| Crystal | System | Theory | Remark | Closest O-W approach [angstrom] | Bader-analysis charge state of the oxygen solute (negative = electrons gained) [e] | Δδ_n (normal expansion, relative to clean GB) [angstrom] |
|---|---|---|---|---|---|---|
| O at the symmetric Σ5 (310)[001] tilt GB in W (bcc) | interstitial solute, 6.3×10¹⁴ atoms/cm² | r²SCAN | the solute changed the boundary's structure | 2.01 | -1.28 | 0.28 |